Calculated properties

## tetragonal La$_2$RuPd$_3$As$_4$ in P-4m2
r²SCAN results
net moment: 0.00 μB per atom

## cubic Sr$_2$FeTaO$_6$ in Fm-3m
r2SCAN+U shifted to the HSE06 gap results
refractive index at long wavelengths: 2.09
electronic permittivity: 4.37
refractive index at 589 nm: 2.15
Abbe number: 23
onset of direct absorption at 1 per μm: 3.75 eV
calculated onset above band gap: 0.09 eV

## orthorhombic PdCu$_5$Zn$_2$ in Pbam
r²SCAN results
states at the Fermi level per eV per atom of its element (Pd 4d): 0.21
states at the Fermi level per eV per atom of its element (Cu 3d): 0.11
states at the Fermi level per eV per atom of its element (Zn 3d): 0.006

## tetragonal ordered Ba$_{0.25}$Sr$_{2.75}$AlO$_4$F in P422
r²SCAN results
shear modulus: 61.4 GPa
Young's modulus: 153 GPa
Poisson ratio: 0.25
density: 4.97 g/cm³
hydrostatic bulk modulus: 99.4 GPa
universal anisotropy index: 0.13

## Cu7Ag in Cmmm
r²SCAN results
interband ε2 (0.5 eV): 6.9
interband ε2 (0.75 eV): 2.1
interband ε2 (1 eV): 0.91
interband ε2 (1.25 eV): 0.47
interband ε2 (1.5 eV): 0.33
interband ε2 (2 eV): 7.0

## rhombohedral Pu$_2$ClF$_4$ in R-3m
r2SCAN+U results
states at the Fermi level: 1.05 per eV per atom

## triclinic C5H9CdClN2S3 in P-1, triclinic
r2SCAN+rVV10 results
shear modulus: 6.0 GPa
Young's modulus: 15.8 GPa
Poisson ratio: 0.31
density: 2.06 g/cm³
hydrostatic bulk modulus: 13.0 GPa
universal anisotropy index: 1.1

## orthorhombic MgTi$_2$O$_5$ in Cmcm
r²SCAN results
nearest neighbours (Ti–O): 1.67 Å
nearest neighbours (Mg–O): 1.98 Å

## C11H11NO5Zn in P21
r²SCAN results
r2SCAN gap without the coupling: 4.11 eV

## monoclinic Au$_3$In$_2$Sb$_2$ in C2/m
r²SCAN results
mean Bader charge (Au): -0.70 e
mean Bader charge (In): 0.72 e
mean Bader charge (Sb): 0.33 e

## tetragonal TaNi$_6$In in P4/mmm
r²SCAN results
remark: metallic, and in good metals electrons carry most of the heat
electronic thermal conductivity by Wiedemann Franz at 300 K: 54 W/(m K)
bulk over shear modulus: 2.04
longitudinal sound speed: 5.54 km/s
transverse sound speed: 3.02 km/s
mean sound speed: 3.37 km/s
Debye temperature: 435 K
minimum lattice thermal conductivity: 1.2 W/(m K)

## tetragonal In$_2$PoSe$_2$ in I4$_1$md
r2SCAN shifted to the HSE06 gap with spin–orbit coupling results
refractive index at long wavelengths: 2.68
electronic permittivity: 7.17
refractive index at 589 nm: 3.06
birefringence at long wavelengths: 0.024
birefringence at 589 nm: 0.053
onset of direct absorption at 1 per μm: 1.54 eV

## orthorhombic Rh$_2$Si in Pnma
r²SCAN results
mean Bader basin volume (Rh): 15.0 Å³
mean Bader basin volume (Si): 9.3 Å³

## monoclinic ordered AgTe$_{0.5}$Se$_{1.5}$ in Cc
r2SCAN+rVV10 results
mean Bader charge (Ag): 0.39 e
mean Bader charge (Te): 0.75 e
mean Bader charge (Se): -0.51 e

## tetragonal GdCoAl$_5$ in P4/mmm
r²SCAN results
interband ε2 (3 eV): 17
interband ε2 (5 eV): 11

## tetragonal Ir$_4$Al$_8$B in I4$_1$/acd
r²SCAN results
resistivity times mean free path along worst axis: 87.3 ×10⁻¹⁶ Ω m²